Simulation summary

Calculations on interstitial oxygen in GeSi$_3$ in P$\bar{4}$m2 (alloy with an ordered atomic arrangement) with DD-RSH-CAM (remark: a further charge may be stable; a lower state may be missing; this method missed its lab check) yield an only stable charge of 0.00 e.